Computed values

r²SCAN run on Sn2Si2CGe3 in No. 38 finished: E_f = 0.38 eV per atom
MACE-MPA-0 (machine-learned potential) run on ordered Hf0.5Zr0.5B2 in No. 71 finished: E_f = -1.01 eV per atom
GGA-PBEsol run on NbVRuC in No. 164 finished: E_f = -0.35 eV per atom
SevenNet-l3i5 (machine-learned potential) run on Ca2Al2O5 in Ima2 finished: E_f = -3.03 eV per atom [measured: Ca2Al2O5 (phase not stated): formation enthalpy = -707 kcal/mol (298 K)]
r²SCAN run on AlTi in No. 67 finished: E_f = -0.19 eV per atom [measured: AlTi (P4/mmm): formation enthalpy = -75 kJ/mol (298 K)]
PET-OMAD-S (machine-learned potential) run on Li3SbS4 in No. 215 finished: E_f = -0.84 eV per atom
r²SCAN run on TiRuAuPt in No. 47 finished: E_f = -0.49 eV per atom
r²SCAN run on CdZrGeO5 in No. 15 finished: E_f = -2.38 eV per atom